Computed values

| Compound | Symmetry | System | Method | Result | experiment |
|---|---|---|---|---|---|
| CdS | P63/mmc | - | DFT (PBEsol) | a-axis length 3.818 Å; c lattice constant 6.376 Å; mass density 5.962 g/cm³; ⟨dNN⟩ 2.720 Å | CdS (hexagonal, P63mc): density = 4.8 g/cm³ |
| Sc2Se3 | R-3m | - | MACE-MPA-0+D3(BJ) (machine-learned potential) | formation energy per atom -1.70 eV atom⁻¹ | - |
| Mg2GeSnN4 | Pc | +1% biaxial strain in the (001) plane | DFT (PBE) | electron effective mass m* 0.19 m_0 | - |
| C15 YIr2 | Fd-3m, no. 227 | -1% biaxial strain in the (001) plane | MACE-MPA-0 (machine-learned potential) | E(ε) − E(0) 3.134 meV per atom; average in-plane stress (σxx + σyy)/2 (tensile > 0) -2.797 GPa | - |